Calculated properties

Q: What does LDA on r²SCAN+rVV10 geometries give for a free-standing HfO2 slab (parent phase: monoclinic P21/c, orientation: (111), cation layers: 3) (O → 2 F substitution, 4 per 49 Å² on each side) (remark: not checked against measurements)?
A: The γ_surf (mean of both faces, relative to the crystal and free HF and H2O at 0 K) is -0.8 J m⁻², the total energy referenced to the monoclinic (P21/c) bulk crystal and isolated HF and H2O at T = 0 K is -406.8 meV per cation, the energy of the exchange reaction between the bare film and HF, evolving H2O, per O replaced by 2 F (negative if exothermic) is -1.843 eV and the unsigned vacuum potential jump ΔV_vac between opposite faces is 0.00 eV.

Task: estimate the HSE06 on r²SCAN+rVV10 geometries result for a free-standing ZrO2 slab (parent phase: monoclinic P21/c, orientation: (011), cation layers: 8) (ε_xx = ε_yy = -1.5%, clean slab) (remark: not checked against measurements).
Answer: γ_surf (mean of both faces, relative to the equally strained crystal) 1.5 J m⁻², total energy referenced to the zero-strain bulk monoclinic phase (space group P21/c) 450.3 meV per cation, energy of the equally strained parent crystal relative to the unstrained bulk monoclinic (P21/c) phase 19.0 meV per cation and unsigned vacuum potential jump ΔV_vac between opposite faces 0.00 eV

Q: What does r²SCAN on r²SCAN+rVV10 geometries give for a slab model of the antipolar orthorhombic Pbca Hf0.5Zr0.5O2 (100) surface (free-standing, 6 cation layers) (orientation given for a 10.0 Å × 5.2 Å × 5.1 Å cell, alternating hafnium and zirconium planes, biaxial strain ε = -3%, bare surfaces) (remark: not checked against measurements; it may have no barrier to the lower form; only metastable)?
A: The γ_surf (mean of both faces, relative to the equally strained crystal) is 1.9 J m⁻², the total energy referenced to the zero-strain bulk monoclinic phase (space group P21/c) is 637.0 meV per cation and the unsigned vacuum potential jump ΔV_vac between opposite faces is 0.02 eV.

Task: estimate the one-shot HSE06 on r²SCAN+rVV10 orbitals and geometries result for the 6-cation-layer unsupported (112) slab of anatase TiO2 (space group I41/amd) (pristine surface) (remark: not checked against measurements).
Answer: γ_surf (mean of both faces) 0.9 J m⁻²